{"formula": "Si(110)-H surface (one H on each top Si atom) at an adsorbed HCl coverage of 3.2 per nm²", "case": "1.25 nm² cell", "xc": "r2SCAN+rVV10", "remark": "a rebuilt layer, which a real surface needn't reach", "mean atoms-in-molecules (AIM) charge by Bader partitioning for added H with Si coordination number 1 [e]": -0.66, "d_H-Si (avg.), added H bound to 1 Si [Å]": 1.481}
{"formula": "Cu(110) + 16.7 S/nm² (adsorbed on the bare surface)", "case": "0.72 nm² cell", "xc": "r2SCAN+rVV10", "remark": "a rebuilt layer, which a real surface needn't reach", "mean atoms-in-molecules (AIM) charge by Bader partitioning for added S with Cu coordination number 4 [e]": -0.70, "d_S-Cu (avg.), added S bound to 4 Cu [Å]": 2.240}
{"formula": "TiO2(101) (anatase, initially bare) after HCl adsorption to a surface coverage of 5.2 per square nanometer", "case": "1.16 nm² cell", "xc": "r2SCAN+rVV10", "mean atoms-in-molecules (AIM) charge by Bader partitioning for added H with O coordination number 1 [e]": 0.64, "d_H-O (avg.), added H bound to 1 O [Å]": 0.966}
{"formula": "hydroxylated rutile SnO2(110), with 4.7 terminal OH and 4.7 bridging OH per nm², after adsorbing 4.7 HF per nm²", "case": "1.29 nm² cell", "xc": "r2SCAN+rVV10", "remark": "sensitive to the slab's thickness", "mean atoms-in-molecules (AIM) charge by Bader partitioning for added H with O coordination number 1 [e]": 0.61, "d_H-O (avg.), added H bound to 1 O [Å]": 0.967}
{"formula": "fluorinated wurtzite ZnO(0001) surface with an initial bridging F coverage of 5.6 nm⁻² and 1.8 O atoms per nm² each replaced by 2 F atoms", "case": "1.08 nm² cell", "xc": "r2SCAN+rVV10", "remark": "a rebuilt layer, which a real surface needn't reach; the polar slab has an unscreened field", "mean atoms-in-molecules (AIM) charge by Bader partitioning for added F with Zn coordination number 3 [e]": -0.77, "d_F-Zn (avg.), added F bound to 3 Zn [Å]": 2.091}
{"formula": "initially clean monoclinic HfO2(-111) with 3.1 O per nm² each replaced by 2 Br", "case": "1.31 nm² cell", "xc": "r2SCAN+rVV10", "mean atoms-in-molecules (AIM) charge by Bader partitioning for added Br with Hf coordination number 2 [e]": -0.64, "d_Br-Hf (avg.), added Br bound to 2 Hf [Å]": 2.782}
{"formula": "bare TaN(100) in the cubic structure following chlorine adsorption, 1.3 × 10¹⁴ cm⁻² Cl added", "case": "0.77 nm² cell", "xc": "r2SCAN+rVV10", "remark": "the starting surface has a lower form", "mean atoms-in-molecules (AIM) charge by Bader partitioning for added Cl with Ta coordination number 1 [e]": -0.69, "d_Cl-Ta (avg.), added Cl bound to 1 Ta [Å]": 2.415}
{"formula": "Al(111) + 10.9 N/nm² (adsorbed on the bare surface)", "case": "0.83 nm² cell", "xc": "r2SCAN+rVV10", "remark": "a rebuilt layer, which a real surface needn't reach", "mean atoms-in-molecules (AIM) charge by Bader partitioning for added N with Al coordination number 3 [e]": -2.44, "d_N-Al (avg.), added N bound to 3 Al [Å]": 1.795}
{"formula": "initially clean, siloxane-capped alpha-quartz SiO2(0001) after adsorption of 3.5 × 10¹⁴ HF molecules/cm²", "case": "1.44 nm² cell", "xc": "r2SCAN+rVV10", "remark": "a rebuilt layer, which a real surface needn't reach", "mean atoms-in-molecules (AIM) charge by Bader partitioning for added H with O coordination number 1 [e]": 0.63, "d_H-O (avg.), added H bound to 1 O [Å]": 0.961}
{"formula": "bixbyite-type Y2O3(111) with 0.5 HCl per nm² adsorbed on the clean surface", "case": "1.94 nm² cell", "xc": "r2SCAN+rVV10", "mean atoms-in-molecules (AIM) charge by Bader partitioning for added Cl with Y coordination number 3 [e]": -0.82, "d_Cl-Y (avg.), added Cl bound to 3 Y [Å]": 2.934}
{"formula": "initially bare bixbyite In2O3(111), after replacing 5.1 O per nm² by 2 Br each", "case": "1.78 nm² cell", "xc": "r2SCAN+rVV10", "remark": "a rebuilt layer, which a real surface needn't reach", "mean atoms-in-molecules (AIM) charge by Bader partitioning for added Br with In coordination number 1 [e]": -0.50, "d_Br-In (avg.), added Br bound to 1 In [Å]": 2.473}
{"formula": "Mo(110) + 7.2 Cl/nm² (adsorbed on the bare surface)", "case": "0.84 nm² cell", "xc": "r2SCAN+rVV10", "mean atoms-in-molecules (AIM) charge by Bader partitioning for added Cl with Mo coordination number 3 [e]": -0.62, "d_Cl-Mo (avg.), added Cl bound to 3 Mo [Å]": 2.560}
{"formula": "Br/NiSi(010) (coverage 7.1 atoms nm⁻², clean starting surface, Pnma cell with b shortest)", "case": "1.13 nm² cell", "xc": "r2SCAN+rVV10", "remark": "a rebuilt layer, which a real surface needn't reach; the starting surface has a lower form", "mean atoms-in-molecules (AIM) charge by Bader partitioning for added Br with Si coordination number 1 [e]": -0.63, "d_Br-Si (avg.), added Br bound to 1 Si [Å]": 2.283}
{"formula": "Cl adsorbed at 7.9 nm⁻² on Ru(0001) bearing a 0.25 ML (2×2) adlayer of hcp-site O", "case": "1.01 nm² cell", "xc": "r2SCAN+rVV10", "mean atoms-in-molecules (AIM) charge by Bader partitioning for added Cl with Ru coordination number 1 [e]": -0.45, "d_Cl-Ru (avg.), added Cl bound to 1 Ru [Å]": 2.298}
{"formula": "initially bare Si0.5Ge0.5(100), with buckled dimers (p(2×2)), after adsorbing 3.3 HF per nm²", "case": "1.23 nm² cell", "xc": "r2SCAN+rVV10", "remark": "one random arrangement of the alloy", "mean atoms-in-molecules (AIM) charge by Bader partitioning for added H with Ge coordination number 1 [e]": -0.28, "d_H-Ge (avg.), added H bound to 1 Ge [Å]": 1.533}
{"formula": "chlorine-modified β-Si3N4(10-10), obtained from the clean surface by replacing 0.8 N/nm² with 3 Cl apiece", "case": "1.32 nm² cell", "xc": "r2SCAN+rVV10", "remark": "a rebuilt layer, which a real surface needn't reach", "mean atoms-in-molecules (AIM) charge by Bader partitioning for added Cl with Si coordination number 1 [e]": -0.78, "d_Cl-Si (avg.), added Cl bound to 1 Si [Å]": 2.036}
{"formula": "initially bare Ge(100), with buckled dimers (p(2×2)), after adsorbing 9.4 H per nm²", "case": "1.28 nm² cell", "xc": "r2SCAN+rVV10", "remark": "a rebuilt layer, which a real surface needn't reach", "mean atoms-in-molecules (AIM) charge by Bader partitioning for added H with Ge coordination number 1 [e]": -0.31, "d_H-Ge (avg.), added H bound to 1 Ge [Å]": 1.536}
{"formula": "pristine monoclinic ZrO2(-111) slab after adding 0.8 HBr per nm² as adsorbate", "case": "1.33 nm² cell", "xc": "r2SCAN+rVV10", "mean atoms-in-molecules (AIM) charge by Bader partitioning for added Br with Zr coordination number 1 [e]": -0.70, "d_Br-Zr (avg.), added Br bound to 1 Zr [Å]": 2.756}
{"formula": "initially bare MgO(100), after replacing 2.8 O per nm² by 2 Cl each", "case": "1.41 nm² cell", "xc": "r2SCAN+rVV10", "remark": "a rebuilt layer, which a real surface needn't reach", "mean atoms-in-molecules (AIM) charge by Bader partitioning for added Cl with Mg coordination number 2 [e]": -0.87, "d_Cl-Mg (avg.), added Cl bound to 2 Mg [Å]": 2.429}
{"formula": "TiN(111), with a full layer of O in the places of the next N, after adsorbing 12.9 F per nm²", "case": "0.93 nm² cell", "xc": "r2SCAN+rVV10", "remark": "a rebuilt layer, which a real surface needn't reach", "mean atoms-in-molecules (AIM) charge by Bader partitioning for added F with Ti coordination number 1 [e]": -0.57, "d_F-Ti (avg.), added F bound to 1 Ti [Å]": 1.742}
{"formula": "AlN(10-10), with one OH on each top Al and one H on each top N, after adsorbing 8.6 HCl per nm²", "case": "0.93 nm² cell", "xc": "r2SCAN+rVV10", "remark": "a rebuilt layer, which a real surface needn't reach; the starting surface has a lower form", "mean Bader charge (added Cl held by hydrogen bonds alone) [e]": -0.75}
{"formula": "hydroxylated β-Ga2O3(010) surface (5.8 terminal OH nm⁻², 5.8 bridging OH nm⁻²) after substitution of Cl for 8.7 OH nm⁻²", "case": "1.37 nm² cell", "xc": "r2SCAN+rVV10", "remark": "a rebuilt layer, which a real surface needn't reach", "mean atoms-in-molecules (AIM) charge by Bader partitioning for added Cl with Ga coordination number 1 [e]": -0.58, "d_Cl-Ga (avg.), added Cl bound to 1 Ga [Å]": 2.142}
{"formula": "single layer of MoS2 in which 0.7 sulfur atoms per nm² have each been exchanged for 2 O", "case": "1.40 nm² cell", "xc": "r2SCAN+rVV10", "mean atoms-in-molecules (AIM) charge by Bader partitioning for added O with Mo coordination number 3 [e]": -1.05, "d_O-Mo (avg.), added O bound to 3 Mo [Å]": 2.081}
{"formula": "4H-SiC(0001), with one H on each top Si atom, after adsorbing 12.2 H per nm²", "case": "0.98 nm² cell", "xc": "r2SCAN+rVV10", "remark": "a rebuilt layer, which a real surface needn't reach; on the hexagonally stacked one of this polytype's two terraces", "mean atoms-in-molecules (AIM) charge by Bader partitioning for added H with C coordination number 1 [e]": 0.01, "d_H-C (avg.), added H bound to 1 C [Å]": 1.092}